First-principles data

| Formula | System | Theory | Remark | Principal ⁴⁵Sc hyperfine value (smallest in size) [MHz] | Principal ⁴⁵Sc hyperfine value (middle in size) [MHz] | Principal ⁴⁵Sc hyperfine value (largest in size) [MHz] | Core-polarization part of the isotropic ⁴⁵Sc hyperfine coupling [MHz] |
|---|---|---|---|---|---|---|---|
| baddeleyite-type HfO2 | Sc–Sc complex (ScHf–ScHf), charge -1, spin 1/2, about C1 symmetry, nucleus: Sc with 7 O at 2.06 to 2.33 Å, part of the defect, 2.17 Å from the atom with the most spin | DFT-HSE06 | transition-metal guests' couplings missed their lab check; this charge is never the stable one | -12.8 | -13.1 | -13.7 | 1.35 |